Computed values

trigonal ScNaTe$_2$(10$\bar{1}$0) slab (space group P$\bar{3}$m1) by r²SCAN+rVV10 => surface energy 0.58 J/m²
orthorhombic Tl$_3$In$_2$O$_{10}$H$_5$(210) slab (space group Pmn2$_1$) by r²SCAN+rVV10 => surface energy 1.01 J/m²
monoclinic NiFe$_3$Y$_6$(10$\bar{1}$) slab (space group Cm) by r²SCAN => surface energy 0.92 J/m²
rhombohedral BiIn$_5$Sb$_3$As(11$\bar{2}$0) slab (space group R3m) by r²SCAN+rVV10 => surface energy 0.46 J/m²
orthorhombic Co$_6$LaCa$_5$N$_6$(001) slab (space group C222) by r²SCAN => surface energy 1.34 J/m²
LiNi(SO4)F (space group P-1), (110) surface by r²SCAN+U => surface energy 0.46 J/m²
trigonal NiCo$_4$Mn$_4$(01$\bar{1}$3) slab (space group P$\bar{3}$m1) by r²SCAN => surface energy 1.89 J/m²
LiCdZnInTe4 (space group I-4), (101) surface by r²SCAN => surface energy 0.36 J/m²